clean (0001) surface of ruthenium, reaction Hf(NMe2)4 → Hf(NMe2)3* + NMe2* (Hf(NMe2)4 = tetrakis(dimethylamido)hafnium) at a full inhibitor layer of hexamethyldisilazane (bound by SiMe3(NHSiMe3) → Si2C6H18N* + ½ H2; 1.9 per nm²), 1.57 nm² periodic slab model | rev-vdW-DF2//r²SCAN+rVV10 (remark: not checked against measurements; an unconfirmed saddle; the inhibitors move aside, over an unknown barrier) | TS energy relative to separated reactants 0.82 eV | transition-state energy relative to the adsorbed state 1.35 eV | ETS(inhibited) − ETS(uninhibited), each at its best site 3.38 eV